Computed values

DFT (PBEsol) predicts that SnPt2SeS2 [C2/m] has an E_form of -0.44 eV atom⁻¹.